titanium silicocarbide [No. 194] by r²SCAN (remark: without LO-TO splitting) => ω_max(Γ) 682 1/cm [experiment: highest zone-centre phonon = 673 cm⁻¹ (highest Raman-active mode, A1g, Raman spectroscopy)]
Ca5In2P6 [No. 55], at T = 300 K by r²SCAN => median free path of the heat carriers 33 nm, v_median of heat-carrying phonons 2.9 km s⁻¹, κ-weighted median phonon relaxation time 9.6 ps
ScOI [C2/m], at 300 K by r²SCAN+rVV10 => median heat-carrier speed in the most thermally conductive direction 2.0 km s⁻¹, median heat-carrier lifetime in the most thermally conductive direction 5.3 ps
chromium aluminium carbide MAX phase by r²SCAN => mean coefficient of linear thermal expansion at 1000 K 11.8 ppm/K, mean coefficient of linear thermal expansion at 1300 K 12.0 ppm/K